(1,3-cyclohexadiene)(methylcyclopentadienyl)iridium adsorbed on methyl-terminated amorphous SiO2 with residual OH (2.8 Si-CH3 and 1.4 OH per nm²), a model of SiOCH (surface cell area 1.45 nm², p = 10 Pa) was studied in transition-state theory on rev-vdW-DF2//r2SCAN+rVV10 (remark: not checked against measurements; one patch of a glass that a learned potential made; the slab may have a lower form), where its log10 θeq of the intact molecule at 250 °C, neglecting reactions equals -8.1.

The reaction Ta(NtBu)(NMe2)3 → Ta(NtBu)(NMe2)2* + NMe2* (Ta(NtBu)(NMe2)3 = (tert-butylimido)tris(dimethylamido)tantalum) on Cu(111) (clean surface) (supercell area of 1.48 nm²) was studied in r2SCAN+rVV10, where its dTS(Ta–N) of the bond cleaved in the reaction equals 2.96 angstrom and its lower bound for the imaginary normal-mode frequency of the first-order saddle point equals 179 cm-1.

Within HSE06-D3(BJ)//r2SCAN+rVV10, tetrakis(ethylmethylamido)hafnium adsorbed on hydroxylated monoclinic HfO2(-111) surface with 2.3 terminal and 2.3 bridging OH groups per nm² (supercell area of 1.31 nm²) (remark: not checked against measurements) is found to have an adsorption energy of the intact molecule, negative when bound of -2.63 eV.

The reaction Ru(acac)2(CO)2 → Ru(acac)2(CO)* + CO (Ru(acac)2(CO)2 = bis(acetylacetonato)dicarbonylruthenium) on amorphous TiO2 with 4.1 OH/nm² (supercell area of 1.46 nm²) was studied in r2SCAN+rVV10 (remark: one patch of a glass that a learned potential made), where its bond distance of the new Ru-O bond in the final state equals 2.16 angstrom.

Within optB88-vdW//r2SCAN+rVV10, the reaction C6H9* + H2O → hexyne + OH* at a full inhibitor layer of 3-hexyne (bound by hexyne → C6H9* + ½ H2; 3.4 per nm²) on Co(0001) (clean surface) (supercell area of 1.47 nm²) (remark: r2SCAN+rVV10 missed its lab check on layers' densities and losses; a higher saddle may lie on the way) is found to have a reaction barrier from the adsorbed state of 1.01 eV and an ETS relative to the separated reactants of 0.77 eV.

Within transition-state theory on optB88-vdW//r2SCAN+rVV10, the reaction [C4H9S]* + TiI4 → I* + [C4H9S]TiI3 at a full inhibitor layer of butanethiol (bound by BuSH → C4H9S* + ½ H2; 5.7 per nm²), less one molecule per cell, on Ru(0001) (clean surface) (surface cell area 1.57 nm², p = 10 Pa) (remark: not checked against measurements; from a constrained structure, not a true saddle; the adsorbed precursor is ionized, so this holds only at about one per cell; the products lie above the transition state; the separated products may be too high; the top may be a constrained point on the way into the layer; with estimated vibrations) is found to have a log10 of the site-normalised net rate (s⁻¹) at 250 °C, parallel reactions not considered of -1.6, a log10 of the site-normalised net rate (s⁻¹) at 400 °C, parallel reactions not considered of -1.4 and a log10 of the site-normalised net rate (s⁻¹) at 550 °C, parallel reactions not considered of -1.3.

Within rev-vdW-DF2//r2SCAN+rVV10, the reaction [C6H5N]H* + Zr(NMe2)4 → [C6H5N]Zr(NMe2)3* + HNMe2 (Zr(NMe2)4 = tetrakis(dimethylamido)zirconium) at a full inhibitor layer of aniline (bound by aniline + OH* → C6H6N* + H2O; 2.3 per nm²), less one molecule per cell, on hydroxylated m-ZrO2(-111), bridging OH coverage 4.5 nm⁻² (supercell area of 1.33 nm²) (remark: not checked against measurements) is found to have an ETS relative to the separated reactants of -0.41 eV, a reaction barrier from the adsorbed state of 1.18 eV, a reaction energy from the separated reactants to the adsorbed products of -1.54 eV and a ΔE_rxn (separated reactants → separated products) of -2.05 eV.

Within transition-state theory on r2SCAN+rVV10, the reaction ZnEt2 → ZnEt* + Et* (ZnEt2 = diethylzinc) at a full inhibitor layer of aniline (bound by aniline → C6H6N* + ½ H2; 4.5 per nm²), less one molecule per cell, on bare (100) face of TiN (surface cell area 1.78 nm², p = 10 Pa) (remark: not checked against measurements; with estimated vibrations) is found to have a log10 kr (reverse reaction, kr in s⁻¹) at 250 °C of 8.1.

Within r2SCAN+rVV10, the reaction Ru(EtCp)2 → C14H17Ru* + H* (by C-H scission; Ru(EtCp)2 = bis(ethylcyclopentadienyl)ruthenium) at a full inhibitor layer of butanethiol (bound by BuSH → C4H9S* + ½ H2; 6.5 per nm²), less one molecule per cell, on bare (110) face of NiAl (supercell area of 0.92 nm²) (remark: the reference layer relaxed to a lower form) is found to have a Bader net atomic charge of the reacting Al at the saddle point of 1.77 e, a Bader net atomic charge of the reacting C at the saddle point of -0.27 e and a Bader net atomic charge of the reacting H at the saddle point of -0.23 e.

Within r2SCAN+rVV10, the reaction MoO2Cl2 → MoO2Cl* + Cl* at a full inhibitor layer of aniline (bound by aniline + OH* → C6H6N* + H2O; 3.6 per nm²), less one molecule per cell, on (0001) surface of wurtzite CoO bearing 5.7 bridging OH groups per square nanometre, representing cobalt native oxide (supercell area of 1.40 nm²) (remark: not checked against measurements; from a constrained structure, not a true saddle; the constraint may raise the top) is found to have an ETS relative to the separated reactants of -2.17 eV, a reaction barrier from the adsorbed state of 0.07 eV and a TS energy on the inhibited surface relative to that on the uninhibited surface, each at its best site of 0.31 eV.

The reaction O-[C3H9Si]* + HfCl4 → O-HfCl3* + [C3H9Si]Cl at a full inhibitor layer of (dimethylamino)trimethylsilane (bound by SiMe3(NMe2) + H* → SiC3H9* + C2H7N; 3.4 per nm²), less one molecule per cell, on Si(100)-(2×1), with one OH and one H on each dimer, and every OH on the same side of the row (1.18 nm² cell, gas at 10 Pa) was studied in transition-state theory on HSE06-D3(BJ)//r2SCAN+rVV10 (remark: not checked against measurements; with estimated vibrations), where its log10 of the surface reaction rate constant relative to the adsorbed state, k in s⁻¹, T = 250 °C equals -8.4.

The reaction N-H* + Y(MeCp)3 → N-Y(MeCp)2* + MeCpH (Y(MeCp)3 = tris(methylcyclopentadienyl)yttrium) on NH2/NH-terminated amorphous Si3N4 (4.3 NH2/nm², 4.3 NH/nm²) (surface cell area 1.16 nm², p = 10 Pa) was studied in transition-state theory on rev-vdW-DF2//r2SCAN+rVV10 (remark: this method missed its lab check on sticking probabilities; its edge-sharing tetrahedra may be unusually reactive; one patch of a glass that a learned potential made; the reference surface relaxed to a lower form; the slab has a lower form), where its Arrhenius activation energy at 250 °C, relative to the adsorbed state equals 1.03 eV, its log10 of the surface reaction rate constant relative to the adsorbed state, k in s⁻¹, T = 250 °C equals 3.2, its log10 kr (reverse reaction, kr in s⁻¹) at 250 °C equals 7.8 and its log10 of the reaction probability at 250 °C equals -4.6.

Within transition-state theory on HSE06-D3(BJ)//r2SCAN+rVV10, H2 adsorbed on amorphous Al2O3 with 7.2 OH per nm² after the reaction O-H* + Ru(EtCp)(NC4H4) → O-Ru(EtCp)* + pyrrole (surface cell area 1.11 nm², p = 10 Pa) (remark: not checked against measurements; one patch of a glass that a learned potential made; the precursor's own reaction is doubtful; the reference surface relaxed to a lower form; the slab has a lower form) is found to have a log10 θeq of the intact molecule at 250 °C, neglecting reactions of -8.5.

Within transition-state theory on r2SCAN+rVV10, the reaction [C4H7O]* + MoF6 → F* + [C4H7O]MoF5* at a full inhibitor layer of butanal (bound by butanal → C4H7O* + ½ H2; 5.9 per nm²), less one molecule per cell, on bare Mo(110) (1.54 nm² cell, gas at 10 Pa) (remark: not checked against measurements; from a constrained structure, not a true saddle; the adsorbed precursor is ionized, so this holds only at about one per cell; with estimated vibrations) is found to have a log10(A / s⁻¹) for the reaction from the adsorbed state at 400 °C of 12.3 and a log10 of the surface reaction rate constant relative to the adsorbed state, k in s⁻¹, T = 400 °C of 8.5.

The reaction [C6H12BO2]* + Hf(NMe2)4 → NMe2* + [C6H12BO2]Hf(NMe2)3* (Hf(NMe2)4 = tetrakis(dimethylamido)hafnium) at a full inhibitor layer of pinacolborane (bound by HBpin → BC6H12O2* + ½ H2; 2.7 per nm²) on bare W(110) (1.48 nm² cell, gas at 10 Pa) was studied in transition-state theory on optB88-vdW//r2SCAN+rVV10 (remark: not checked against measurements; from a constrained structure, not a true saddle; the final products' energy is unknown; with estimated vibrations), where its log10 of the site-normalised net rate (s⁻¹) at 150 °C, parallel reactions not considered equals -53.8, its log10 of the site-normalised net rate (s⁻¹) at 250 °C, parallel reactions not considered equals -44.8 and its log10 of the site-normalised net rate (s⁻¹) at 350 °C, parallel reactions not considered equals -38.7.

The reaction [C4H9S]* + HfCl4 → Cl* + [C4H9S]HfCl3 at a full inhibitor layer of butanethiol (bound by BuSH + OH* → C4H9S* + H2O; 5.8 per nm²), less one molecule per cell, on hydroxylated hexagonal La2O3(0001) (10.0 OH/nm²) (surface cell area 1.20 nm², p = 10 Pa) was studied in transition-state theory on ωB97M-V//r2SCAN+rVV10 (remark: not checked against measurements; from a constrained structure, not a true saddle; other bonds change too; the slab has a lower form; the surface has many forms, and lower ones may exist; the true top may be higher; with estimated vibrations), where its log10 of the surface reaction rate constant relative to the adsorbed state, k in s⁻¹, T = 250 °C equals 2.6.

H2 adsorbed on amorphous MoO3 with 4.1 OH per nm² (a model of molybdenum's native oxide), carrying the product of O-H* + Ru(EtCp)(dmpd) → O-Ru(EtCp)* + Hdmpd (supercell area of 1.46 nm²) was studied in r2SCAN+rVV10 (remark: not checked against measurements; one patch of a glass that a learned potential made; the precursor's own reaction is doubtful), where its adsorption energy of the intact molecule, negative when bound equals -0.08 eV.

Within transition-state theory on r2SCAN+rVV10 (no better than guessing on published processes), the initial uptake of methoxo(methyl)bis(methylcyclopentadienyl)hafnium with no inhibitor on bare Cu(111) versus dried amorphous SiO2, with strained, exposed Si and 1.4 free OH per nm² (gas-phase precursor at a pressure of 10 Pa) (remark: this method missed its lab check on sticking probabilities; first steps on ideal surfaces, not a film's selectivity; one patch of a glass that a learned potential made; the limits are for a further step that takes 1 s or no time; the slab has a lower form; this approach missed its lab check on selectivity; uptake on Cu(111) may be too high; uptake on dried SiO2 may be too high) is found to have a lower limit of log10 of the uptake rate on Cu(111) over that on dried SiO2 (150 °C) of -5.3, a lower limit of log10 of the uptake rate on Cu(111) over that on dried SiO2 (250 °C) of -5.9, a lower limit of log10 of the uptake rate on Cu(111) over that on dried SiO2 (350 °C) of -6.0, a upper limit of log10 of the uptake rate on Cu(111) over that on dried SiO2 (150 °C) of -0.1, a upper limit of log10 of the uptake rate on Cu(111) over that on dried SiO2 (250 °C) of -0.9 and a upper limit of log10 of the uptake rate on Cu(111) over that on dried SiO2 (350 °C) of -1.7.

Within r2SCAN+rVV10, the reaction Ru(C5H5)(CO)2* + H2 → RuH(CO)2* + CpH on amorphous Ta2O5 (4.7 OH nm⁻²) after the ligand exchange O-H* + RuCpEt(CO)2 → O-Ru(C5H5)(CO)2* + C2H6 (supercell area of 1.27 nm²) (remark: one patch of a glass that a learned potential made; the slab has a lower form) is found to have a Bader net atomic charge of the reacting Ru at the saddle point of 0.79 e.

Within r2SCAN+rVV10, the reaction [C4H9S]* + HfCl4 → Cl* + [C4H9S]HfCl3 at a full inhibitor layer of butanethiol (bound by BuSH → C4H9S* + ½ H2; 5.7 per nm²) on bare Ir(111) (1.59 nm² cell) is found to have a length of the reacting Hf–S bond in the transition-state structure of 2.54 angstrom, a length of the reacting Hf–Cl bond in the transition-state structure of 3.30 angstrom and a length of the reacting Cl–Ir bond in the transition-state structure of 3.19 angstrom.

Within transition-state theory on optB88-vdW//r2SCAN+rVV10, the reaction [C4H9S]* + MoO2Cl2 → Cl* + [C4H9S]MoO2Cl at a full inhibitor layer of butanethiol (bound by BuSH + OH* → C4H9S* + H2O; 5.5 per nm²), less one molecule per cell, on (0001) facet of wurtzite-type ZnO bearing 5.6 bridging hydroxyl (OH) groups per square nanometer (surface cell area 1.44 nm², p = 10 Pa) (remark: not checked against measurements; from a constrained structure, not a true saddle; in the adsorbed product the ligand only bridges to the surface; other bonds change too; the polar slab has an unscreened field; the separated products may be too high; the top may be a constrained point on the way into the layer; with estimated vibrations) is found to have a log10 of the site-normalised net rate (s⁻¹) at 250 °C, parallel reactions not considered of -5.1, a log10 of the site-normalised net rate (s⁻¹) at 400 °C, parallel reactions not considered of -4.3 and a log10 of the site-normalised net rate (s⁻¹) at 550 °C, parallel reactions not considered of -3.7.

Within r2SCAN+rVV10, tetrakis(dimethylamido)hafnium adsorbed on a full inhibitor layer of bis(dimethylamino)dimethylsilane (bound by SiMe2(NMe2)2 → SiC4H12N* + C2H6N*; 1.3 per nm²), less one molecule per cell, on uncovered cubic TaN(100) in a distorted form (supercell area of 1.54 nm²) (remark: not checked against measurements; its electronic state is in doubt; the ideal slab's distortion is peculiar to this cell) is found to have an adsorption energy of the intact molecule, negative when bound of -3.77 eV.

The reaction Hf(NMe2)4 → C8H23HfN4* + H* (by C-H scission; Hf(NMe2)4 = tetrakis(dimethylamido)hafnium) at a full inhibitor layer of butylphosphonic acid (bound by BuPO3H2 → PC4H10O3* + H*; 3.8 per nm²) on pristine C54-TiSi2(001) (surface cell area 1.57 nm², p = 10 Pa) was studied in transition-state theory on r2SCAN+rVV10 (remark: not checked against measurements; an unconfirmed saddle; the slab has a lower form; with estimated vibrations), where its log10 of the surface reaction rate constant relative to the adsorbed state, k in s⁻¹, T = 250 °C equals -4.5.

H2O adsorbed on a full inhibitor layer of butanal (bound by butanal → C4H7O* + ½ H2; 5.4 per nm²) on Pt(111) (clean surface) (supercell area of 1.67 nm²) was studied in optB88-vdW//r2SCAN+rVV10 (remark: r2SCAN+rVV10 missed its lab check on layers' densities and losses), where its adsorption energy of the intact molecule, negative when bound equals -0.10 eV.